compound; system; theory; remark; trap energy ET − EV for the +1/-1 transition, with respect to the Si0.75Ge0.25 valence band [eV]; E_CBM(Si0.75Ge0.25) − ε(+1/-1) [eV]; trap energy ET − EV for the +1/-1 transition, with respect to the a-HfO2 valence band [eV]; separation between the amorphous HfO2 conduction-band edge and the +1/-1 trap level, EC − Et [eV]; trap energy ET − EV for the +1/-1 transition, with respect to the a-SiO2 valence band [eV]; separation between the amorphous SiO2 conduction-band edge and the +1/-1 trap level, EC − Et [eV]
interstitially incorporated H close to where the HfO2/SiO2 stack meets a strained Si0.75Ge0.25(001) layer pseudomorphic to Si; 6.6 Å into the Si0.75Ge0.25 from interface 4, the lower (001) face of Si0.75Ge0.25 against SiO2, bonded to 2 Si at charge +1, bonded to 1 Si at charge -1; DFT-HSE06; "one site in one model; this method missed its lab check"; 0.50; 0.41; 3.98; 1.57; 4.55; 2.92